According to DFT-PBEsol, Ni2In-type dirubidium sulfide in P6$_3$/mmc has a density ρ of 3.543 g/cm^3, a mean NN distance of 3.324 Å, an a-axis lattice constant of 5.471 Å, a c-axis lattice parameter of 7.340 Å and a closest interatomic contact involving rubidium of 3.159 Å. Experimentally, Rb2S (fluorite, Fm-3m) has a density of 2.99 g/cm³ (X-ray).
At the DFT-PBE level, As1 K2 O6 Ta1 in Fm$\bar{3}$m shows a density ρ of 6.069 g/cm^3, a mean NN distance of 2.068 Å, an a-axis lattice constant of 7.779 Å and an average distance from the K site to its first coordination shell of 2.751 Å.
According to DFT-r2SCAN, ZrSe$_2$ (zirconium(IV) selenide) in I4$_1$/amd has a density ρ of 5.111 g/cm^3, a mean NN distance of 2.666 Å, an a-axis lattice constant of 5.337 Å, a c-axis lattice parameter of 11.37 Å and a closest interatomic contact involving zirconium of 2.666 Å. In experiments on ZrSe2 (P-3m1), the density is 5.47 g/cm³.
According to DFT-PBEsol, zinc-blende calcium monotelluride has a density ρ of 3.238 g/cm^3, a mean NN distance of 3.034 Å, an a-axis lattice constant of 7.006 Å and a closest interatomic contact involving calcium of 3.034 Å. Measurements on CaTe (B1, Fm-3m) find a density of 4.33 g/cm³.
At the DFT-PBEsol level, Co2 Ge1 Pt2 Si3 in Pm shows a density ρ of 10.30 g/cm^3, a mean NN distance of 2.298 Å, an a-axis lattice constant of 5.297 Å, a b of 3.391 Å, a c-axis lattice parameter of 5.969 Å and a lattice angle β of the conventional cell of 90.57 °.
At the DFT-PBE level, K$_6$BiAs (potassium bismuth arsenide) in P4/mmm shows a density ρ of 2.833 g/cm^3, a mean NN distance of 3.641 Å, an a-axis lattice constant of 5.970 Å, a c-axis lattice parameter of 8.525 Å and an average distance from the K site to its first coordination shell of 3.887 Å.
According to DFT-PBE, HfS$_2$ (hafnium(IV) sulfide) in Fd$\bar{3}$m has a density ρ of 5.766 g/cm^3, a mean NN distance of 2.554 Å, an a-axis lattice constant of 10.38 Å and a Hf-site bond length averaged over the 6 nearest neighbours of 2.554 Å. In experiments on HfS2 (hexagonal, P-3m1), the density is 6.03 g/cm³ (theoretical density).
According to DFT-PBEsol, NaCl-type magnesium selenide has a density ρ of 4.244 g/cm^3, a mean NN distance of 2.724 Å, an a-axis lattice constant of 5.447 Å and a closest interatomic contact involving magnesium of 2.724 Å. Experiment gives MgSe (Fm-3m) a density of 4.21 g/cm³ (rock salt) and a = 5.45 Å (rock-salt, 298 K).